crystal, system, method, remark, result
"fluorinated (111) surface of bixbyite In2O3 with 3.4 bridging F atoms per nm², following adsorption of 2.3 HF per nm²", 1.78 nm² cell, r²SCAN+rVV10, "a rebuilt layer, which a real surface needn't reach", mean Bader charge before the modification (surface O bonded to 1 H of the added atoms) -1.25 e; mean Bader charge after the modification (surface O bonded to 1 H of the added atoms) -1.26 e; mean length of the intact back bonds to In before the modification (surface O bonded to 1 H of the added atoms) 2.151 Å; mean length of the intact back bonds to In after the modification (surface O bonded to 1 H of the added atoms) 2.182 Å
the Σ17 (530)[001] symmetric tilt grain boundary in rock-salt TiN, -, RPBE, not checked against measurements, work of separation 1.51 J/m²
"surface reaction CH3CNCH2_ads → CH2CNCH2_ads + H_ads on NiSi(111), Ni/Si termination", -, harmonic transition-state theory on r²SCAN+rVV10//rev-vdW-DF2, the same calculation in rev-vdW-DF2 missed its lab check on barriers; the surface itself rearranges, "log10 of the backward rate constant in s⁻¹ (300 °C, per site at unit coverages) 2.3"
unsupported (0001) nanosheet of 4 cation layers taken from the wurtzite polymorph of GaN (P6_3mc), "2×2 cell, with 3 × (F⁻ added on the positive face and H⁺ added on the negative face) per 35 Å² cell", one-shot HSE06 on r²SCAN+rVV10 orbitals and geometries, not checked against measurements; sensitive to the arrangement of H; the k-mesh can miss a band edge, ionisation energy (polarization's positive face) 8.17 eV; ionisation energy (polarization's negative face) 4.97 eV; electron affinity (polarization's positive face) 4.88 eV; electron affinity (polarization's negative face) 1.67 eV; calculated band gap (counting any surface states) 3.3 eV
"amorphous multicomponent oxide with In, Ga and Zn cations in a mole ratio of 1:2:1", "O atom (bonded to 2 In and 1 Ga; 2.42 Å from the defect) at an O vacancy holding one H (charge +1; as H on metal; the missing O was bonded to 1 In and 2 Ga; nearest metals Ga at 1.9 Å, In at 2.0 Å, Ga at 2.9 Å, In at 3.1 Å and Zn at 3.3 Å)", LAK on r²SCAN geometries, such values missed their lab check; a learned potential made the glass; includes a lasting rearrangement of the glass, quadrupole coupling C_Q of ¹⁷O -3.87 MHz
fluorinated (-111)-oriented slab of monoclinic ZrO2 with 18.0 × 10¹⁴ fluorine atoms per cm², "ligand transfer F* + BCl3 → Cl* + BFCl2, which hands Cl to a top Zr atom (originally bonded to 5 F and 3 O), 1.33 nm² cell", HSE06-D3(BJ)//r²SCAN+rVV10, "r2SCAN+rVV10 missed its lab check on barriers; a higher saddle may lie on the way; the starting site has a lower form; the surface is metastable, as it has a lower form", activation barrier (from the adsorbed state) 0.52 eV; transition-state energy (relative to the separated reactants) 0.00 eV; reverse barrier (from an intermediate) 0.18 eV
pseudomorphic Hf on Ta(100), 1 monolayer, r²SCAN+rVV10, -, work function 3.72 eV; shortest distance from the first layer to substrate Ta 2.88 Å; Bader charge per atom of the first layer 0.40 e; magnitude of the top layer's Hirshfeld spin moment per atom 0.12 μB; top layer's d-band centre relative to the Fermi level 1.80 eV
interstitial F in amorphous InGaZnO4 (cooling rate of 3 × 10¹² K/s), "at a site where it rests at charge -1 as a fluoride ion, with F bonded to Ga at 2.07 Å, In at 2.12 Å, Fermi level at the conduction band minimum, against ½F2", HISS, a learned potential made the glass; not checked against measurements; one site in one model, formation energy (charge -1) -3.66 eV
dissociation of Mo(NH)F3* into MoF3* and NH* on Mo/N-terminated β-Mo2N(001), -, harmonic transition-state theory on rev-vdW-DF2, this method missed its lab check on barriers, "log10 of the forward rate constant in s⁻¹ (200 °C) -4.6; log10 of the forward rate constant in s⁻¹ (300 °C) -1.5; log10 of the forward rate constant in s⁻¹ (400 °C) 0.6; log10 of the backward rate constant in s⁻¹ (300 °C, per site at unit coverages) 2.9"
gas-phase reaction Ge(GeH3)Cl3 → GeCl3 + GeH3, -, PBE0-D3(BJ), -, Ge-Ge distance to the leaving ligand in the reactant 2.415 Å; total Wiberg-Mayer bond order to the leaving ligand 0.88; relaxed force constant of the bond that breaks 152 N/m; Bader charge on the leaving ligand in the reactant 0.22 e; electronic dissociation energy to unrelaxed fragments 283 kJ/mol
conversion of Al(N(CH3)2)3 and Ta(CH3)3Cl2 into Al(N(CH3)2)3Cl and Ta(CH3)3Cl (all adsorbed) on the aluminum-terminated (110) face of Al3Ta, -, optB88-vdW//rev-vdW-DF2, "the same calculation in rev-vdW-DF2 missed its lab check; an adsorbed state has a lower form, perhaps behind a barrier", activation barrier from the separately adsorbed reactants 0.46 eV
HCO* dissociation to CO* + H* at the (111) surface of rhodium, -, optB88-vdW//rev-vdW-DF2, not checked against measurements, reaction energy (each species adsorbed separately) -1.01 eV
an O vacancy near the interface of amorphous Al2O3 on β-Ga2O3(-201), "1.9 Å into the amorphous Al2O3 from interface 2, at a site bonded to 3 Al", HSE06, one site in one model, "net spin moment (charge state +2) 0.00 μB; shortest distance across the vacancy, Al-Al (charge state +2) 3.07 Å"
clean (001) surface of monoclinic WO3, "ordered monolayer of the amine C12H27N (R-NH2 → RNH2*, R = dodecyl), 3.69 molecules per nm², 2 per cell", BEEF-vdW on rev-vdW-DF2 geometries, not checked against measurements, "reaction energy per molecule (from the uncoated surface and the gas, negative if favourable) -1.79 eV"
"SiOCH, modeled as methylated amorphous SiO2 with 2.8 Si-CH3 and 1.4 OH per nm²", "reaction O-H* + Si2Cl6 → O-Si(SiCl3)Cl2* + HCl, 1.45 nm² cell", ωB97M-V//r²SCAN+rVV10, not checked against measurements; one patch of a glass that a learned potential made; the slab may have a lower form, reaction energy (from the separated reactants to the adsorbed products) -0.85 eV; reaction energy (from the separated reactants to the separated products) -0.69 eV; desorption energy of the gaseous product 0.16 eV
gaseous BaMe, name: methylbarium, ωB97M-V//ωB97X-D3(BJ), -, Ba 6s share of the orbital emptied by vertical ionization 88 %; share of the orbital emptied by vertical ionization that lies outside the free atoms' occupied shells 9 %; root-mean-square radius of the orbital emptied by vertical ionization 2.8 Å
clean Cu(111), "reaction Hf(NMe2)4 → C8H23HfN4* + H* (by C-H scission; Hf(NMe2)4 = tetrakis(dimethylamido)hafnium) at a full inhibitor layer of acetic acid (bound by AcOH → C2H3O2* + ½ H2; 6.7 per nm²), less one molecule per cell,, 1.48 nm² cell, gas at 10 Pa", transition-state theory on optB88-vdW//r²SCAN+rVV10, "not checked against measurements; a product has no bond to the surface, and might desorb; assumes that the H is carried off; with estimated vibrations", "log10 of the net rate per site in s⁻¹, ignoring competing reactions (150 °C) -8.3; log10 of the net rate per site in s⁻¹, ignoring competing reactions (250 °C) -7.7; log10 of the net rate per site in s⁻¹, ignoring competing reactions (350 °C) -7.3"
F⁻ + SiBr3⁺ ion-pair channel of gas-phase SiFBr3 under electron impact, -, PBE0-D3(BJ)//ωB97X-D3(BJ), not checked against measurements, thermochemical threshold energy at 0 K 10.58 eV
clean Ru(0001), "reaction [C5H6O2]H* + HfCp(OMe)3 → [C5H6O2]Hf(C5H5)(OMe)2* + MeOH (HfCp(OMe)3 = (cyclopentadienyl)trimethoxohafnium) at a full inhibitor layer of acetylacetone (enol) (bound by Hacac → C5H7O2* + ½ H2; 2.5 per nm²), 1.57 nm² cell", r²SCAN+rVV10, not checked against measurements, transition-state energy (relative to the separated reactants) 0.13 eV; activation barrier (from the adsorbed state) 1.03 eV; reaction energy (from the separated reactants to the adsorbed products) -0.60 eV; reaction energy (from the separated reactants to the separated products) -0.20 eV
amorphous SiOCN with 11% H (modelled as Si40O40N18C10H14), "reaction Si-N + HF → Si-F + H-N of one molecule with one Si-N bond, mean over 3 typical bonds", r²SCAN+rVV10, this method missed its lab check on reaction energies; the glass is a bond-switching model; at some sites the attacked bond doesn't fully break, "reaction energy (from the free gas and the empty glass, negative if favourable) 0.41 eV"
amorphous In-Ga oxide (In:Ga = 2:1), "In atom (with a share of the trapped electrons; neighbours O at 2.18, 2.18, 2.18 and 2.21 Å; nearest metal In at 2.82 Å; 1.88 Å from the defect) at an O vacancy holding one H (charge -1; as H on metal; the missing O was bonded to 2 In and 1 Ga; nearest metals In at 1.4 Å, In at 1.9 Å, Ga at 2.2 Å, In at 3.4 Å and In at 3.4 Å)", HSE06 on r²SCAN geometries, "such values missed their lab check, which had only other elements; a learned potential made the glass; metals trap two of the electrons, and in HSE06 such forms are almost never as stable as charge +1", quadrupole coupling C_Q of ¹¹⁵In 294 MHz; field-gradient asymmetry η 0.73
gaseous HfOF, name: fluorooxohafnium, r²SCAN-D4//ωB97X-D3(BJ), not checked against measurements, vertical ionization energy 7.97 eV; adiabatic ionization energy 7.84 eV; vertical electron affinity 1.58 eV; adiabatic electron affinity 1.58 eV; anion vertical detachment energy 1.69 eV
tetragonal barium titanate, "W_{i}, in the growth that favours it most, with chemical potentials relative to the elements of 0 eV for W", r²SCAN with HSE06 band edges, the perfect host is probably unstable at 0 K; a lower state may be missing; an unsure finite-size correction; the guest may have taken a host atom's site; not checked against measurements, formation energy with Fermi level at valence band top (charge +6) -9.71 eV
TiO2 with a rutile-type crystal structure, "(100) film at +1% biaxial strain, space group Pnn2, the ideal rutile cell's axes", PBEsol, "the same calculation in r2SCAN+rVV10 missed its lab check; functionals disagree on whether it's polar; the cell is polar, so this may be a frozen ferroelectric's response; r2SCAN+rVV10 missed a lab check of how strain shifts anatase's soft mode; undoped rutile TiO2 comes out much too soft", soft-mode frequency along a 110 cm-1; soft-mode frequency along b 92 cm-1; soft-mode frequency along c 107 cm-1; soft-mode share of the ionic permittivity along a 0.99; soft-mode share of the ionic permittivity along b 0.99; soft-mode share of the ionic permittivity along c 1
hydrogenated amorphous silicon carbonitride (SiCN:H) with 39% H (modelled as Si36N22C28H54), "one H2O molecule, at one cell's bottleneck, centred 2.03 Å from the nearest atom of the undisturbed glass, closest contact H to H 1.46 Å, at the transition state", r²SCAN+rVV10, "the glass is a bond-switching model; for the intact gas, which may also react with the glass", harmonic wavenumber of the guest with the glass held still (highest mode) 3800 cm-1; harmonic wavenumber of the guest with the glass held still (2nd highest mode) 3580 cm-1; harmonic wavenumber of the guest with the glass held still (3rd highest mode) 1600 cm-1; harmonic wavenumber of the guest with the glass held still (4th highest mode) 470 cm-1; harmonic wavenumber of the guest with the glass held still (5th highest mode) 320 cm-1; harmonic wavenumber of the guest with the glass held still (6th highest mode) 240 cm-1
"gaseous N,N'-dimethylacetamidine (HMe-amd)", "C atom (bonded to 3 H and N; the higher in binding energy of 2 such), isolated molecule", r²SCAN+rVV10, -, bond length C-H 1.09 Å; bond length C-N 1.45 Å
SiF3CH3(ads) → SiF2CH3(ads) + F(ads) on Si-terminated NbSi2(10-12), -, rev-vdW-DF2, not checked against measurements, reaction energy (each species adsorbed separately) -0.05 eV
amorphous In-Zn-O with In:Zn = 1:5, "O atom (bonded to 4 Zn; 3.41 Å from the defect) at interstitial H (charge -1; as H on metal; nearest metals Zn at 1.6 Å, Zn at 1.9 Å, Zn at 2.4 Å, Zn at 2.4 Å and Zn at 2.9 Å)", LAK on r²SCAN geometries, such values missed their lab check; a learned potential made the glass; usually not the lowest form at this charge, quadrupole coupling C_Q of ¹⁷O 2.22 MHz
reaction SnBrI(g) + e⁻ → SnBr(g) + I⁻(g), -, PBE0-D3(BJ)//ωB97X-D3(BJ), not checked against measurements, thermochemical threshold energy at 0 K -0.24 eV
CH2⁻ formation by electron attachment to gas-phase CH2Cl with loss of a neutral chlorine atom, -, PBE0-D3(BJ)//ωB97X-D3(BJ), not checked against measurements, thermochemical threshold energy at 0 K 3.58 eV
AlN(10-10) surface without adsorbates, "reaction GaCH3(g) → GaCH3* (adsorption of a growth species), 1.23 nm² cell", r²SCAN+rVV10, not checked against measurements, adsorption energy (negative if bound) -2.47 eV
amorphous HfO2 surface with an OH density of 6.7 nm⁻², "HfCl4 adsorbed on a full inhibitor layer of methanesulfonic acid (bound by MeSO3H + OH* → CH3SO3* + H2O; 4.2 per nm²), less one molecule per cell,, 1.19 nm² cell, gas at 10 Pa", transition-state theory on rev-vdW-DF2//r²SCAN+rVV10, not checked against measurements; one patch of a glass that a learned potential made; the reference layer relaxed to a lower form; with estimated vibrations, "log10 of the equilibrium fractional coverage by the intact molecule, ignoring reactions (250 °C) -4.7"